| compound | symmetry | functional | enthalpy of formation [eV/atom] | observed |
|---|---|---|---|---|
| NbPtGa | P63/mmc | r²SCAN | -0.64 | - |
| Nd3Cu3Sb4 | I-43d | r²SCAN | -0.89 | - |
| BaPdCuIn intermetallic | R3m | r²SCAN | -0.45 | - |
| titanium monoselenide (TiSe) | P-6m2 | r²SCAN | -1.28 | TiSe (phase not stated): formation enthalpy = -222 kJ/mol (298.15 K, provisional value, uncertainty 42 kJ/mol, phase homogeneity range uncertain, calorimetry) |